First-principles data

Q: What does HSE06 hybrid DFT give for RuGa2 [Fddd]?
A: The theoretical direct gap Eg^dir is 1.50 eV.

Task: estimate the r2SCAN meta-GGA result for PdRhO2 [R-3m] (remark: without scattering by electrons; metallic, and in good metals electrons carry most of the heat; the lattice part leaves out scattering by electrons, so may be too high).
Answer: κe (Wiedemann–Franz, 300 K) 54.00 W/m-K, a-axis lattice thermal conductivity at room temperature (r2SCAN, phonon BTE) 80.36 W/m-K, lattice contribution to the thermal conductivity along b at room temperature (Boltzmann transport, r2SCAN meta-GGA) 80.36 W/m-K, κL,c(300 K) from DFT (r2SCAN) + phonon BTE 80.98 W/m-K, direction-averaged phonon thermal conductivity of the isotopically pure crystal at room temperature from the Boltzmann transport equation with r2SCAN 85.55 W/m-K and r2SCAN-BTE phonon thermal conductivity at room temperature, maximised over all directions 80.98 W/m-K

Task: estimate the r2SCAN, without spin-orbit coupling, averaged at 300 K, over all directions result for zincblende magnesium selenide.
Answer: average hole effective mass 1.315 mₑ

Q: What does r2SCAN+rVV10 give for Zn4TeSe2S [I-42m]?
A: The volume is 22.9 Å³ per atom.